Computed values

tetragonal MgFeRh (P4/nmm, no. 129) by r²SCAN → occupation n_3d per Fe atom 6.6, occupied Fe 3d band center relative to the Fermi level -3.11 eV, occupation n_4d per Rh atom 8.6, occupied Rh 4d band center relative to the Fermi level -2.59 eV